Computed values

| Crystal | Space group | System | Method | Remark | Result |
|---|---|---|---|---|---|
| CaAg$_4$ZnGa$_2$(10$\bar{1}$0) surface | R$\bar{3}$m, No. 166 | 5.1 Å thick film | HSE06 | doubtful | DOS near E$_F$ (about ±0.2 eV) 0.325 states/eV per atom |
| Ni$_2$AgSi(110) surface | P4/mmm, No. 123 | 9.7 Å thick film | r2SCAN | - | WF 4.60 eV |
| Cu$_2$ZnSnS$_4$ (copper zinc tin sulfide) | I$\bar{4}$2m, No. 121 | Pt substitutional on Zn (PtZn), 1 out of 4 | r2SCAN | doubtful: the moment doesn't fit the electron count, so bands are partly filled on this k-mesh | total magnetization of the cell 0.665 Bohr magnetons; maximum atom-resolved spin moment 0.200 Bohr magnetons |
| Mo3Ir | Pm-3n | Re substituting for Ir, 1 in 8 | PBEsol | - | ΔE$_{sub}$ 0.30 eV |